DFT results

compound & space group & case & functional & remark & result \\
\hline
Ti4GeN3 & P63/mmc & In substituting for Ge, 25% In & LDA & - & density of states within about 0.4 eV of the Fermi level 0.430 states/eV per atom \\
potassium trifluorostannate(II) & R-3 & (10-11) face, 21.4 Å thick film & HISS & - & calculated band gap 5.1 eV \\
Ag2InSe2S & Cc & - & PET-OMat-S (machine-learned potential) & - & lowest optical phonon at the zone centre (negative if imaginary) 31.12 cm⁻¹ \\
Ca$_2$FeN$_2$ & C2/m & (001) face, 22.5 Å thick film & PBEsol & not the ground state & surface energy 1.2 J/m² \\